DFT results

| crystal | case | method | remark | result |
|---|---|---|---|---|
| gaseous MoO3 | name: molybdenum trioxide | ωB97X-D3(BJ) | - | zero-point vibrational energy 0.250 eV |
| gaseous Mn(OH)⁺ | sextet, cation of: hydroxomanganese | ωB97X-D3(BJ) | - | zero-point vibrational energy 0.308 eV |
| gaseous Hf(OMe)4(OH2)⁻ | doublet, anion of: aquatetramethoxohafnium | ωB97X-D3(BJ) | more diffuse functions might bind the anion more; the ion is at best metastable | zero-point vibrational energy 5.125 eV |
| gaseous VH4⁺ | triplet, rearranged, cation of: vanadium tetrahydride | ωB97X-D3(BJ) | - | zero-point vibrational energy 0.803 eV; lowest harmonic frequency 570 cm⁻¹; highest harmonic frequency ω_max 3113 cm⁻¹ |
| gaseous Si2H4 | name: disilene | ωB97X-D3(BJ) | - | zero-point vibrational energy 0.862 eV; lowest harmonic frequency 134 cm⁻¹; highest harmonic frequency ω_max 2311 cm⁻¹ |
| gaseous Ta(NtBu)(NEtMe)2⁻ | singlet, anion of: (tert-butylimido)bis(ethylmethylamido)tantalum | ωB97X-D3(BJ) | - | zero-point vibrational energy 9.404 eV |
| gaseous MnCl(CO)4 | name: tetracarbonylchloromanganese | ωB97X-D3(BJ) | - | zero-point vibrational energy 0.968 eV |
| gaseous Ru(allyl)2(CO)⁺ | doublet, cation of: bis(allyl)(carbonyl)ruthenium | ωB97X-D3(BJ) | - | zero-point vibrational energy 4.179 eV |
| gaseous SeHEt⁻ | doublet, in loosely held pieces, anion of: ethylhydridoselenium | ωB97X-D3(BJ) | the ion is at best metastable | zero-point vibrational energy 1.795 eV |
| gaseous RhBr(CO)2⁻ | doublet, anion of: bromodicarbonylrhodium | ωB97X-D3(BJ) | - | zero-point vibrational energy 0.428 eV; lowest harmonic frequency 18 cm⁻¹; highest harmonic frequency ω_max 2036 cm⁻¹ |
| gaseous Mg(EtCp)⁻ | singlet, anion of: (ethylcyclopentadienyl)magnesium | ωB97X-D3(BJ) | - | zero-point vibrational energy 3.778 eV |
| gaseous SnMe(OMe)⁻ | doublet, anion of: methoxo(methyl)tin | ωB97X-D3(BJ) | - | zero-point vibrational energy 2.044 eV |